1. Cl⁺ fragment ion production via e⁻ + GeOCl2 → GeOCl + Cl⁺ + 2e⁻ in the gas phase: r2SCAN-D4//ωB97X-D3(BJ) (remark: not checked against measurements) thermodynamic energy threshold E_thr at 0 K 16.30 eV
2. gas-phase dissociative electron attachment e⁻ + SiMe2(OtBu) → SiMe(OtBu)⁻ + CH3: PBE0-D3(BJ)//ωB97X-D3(BJ) (remark: not checked against measurements) thermodynamic energy threshold E_thr at 0 K 2.16 eV
3. the gas-phase dissociative ionization e⁻ + WCl5(NEtMe) → WCl5⁺ + NEtMe + 2 e⁻: B2GP-PLYP-D3(BJ)//ωB97X-D3(BJ) (remark: not checked against measurements) thermodynamic energy threshold E_thr at 0 K 10.97 eV
4. gas-phase ion-pair formation e⁻ + As(NMe2)3 → As(NMe2)2⁺ + NMe2⁻ + e⁻: r2SCAN-D4//ωB97X-D3(BJ) (remark: not checked against measurements) thermodynamic energy threshold E_thr at 0 K 7.56 eV